First-principles data

With HSE06-D3(BJ)//r²SCAN+rVV10 with a ωB97M-V cluster correction, we obtain for the etch step (*Si)2(*SiH)SiH + HCl(g) → (*Si)2SiHCl + *SiH2 (HCl breaking the Si-Si dimer bond; biaxially strained by -2%) on silicon (100) surface in the 2×1 reconstruction with one hydrogen atom at each end of every dimer (1.14 nm² cell) (remark: not checked against measurements) a pre-reaction adsorption energy (negative = favorable) of -0.15 eV and a reaction energy from separated reactants to product of -0.97 eV.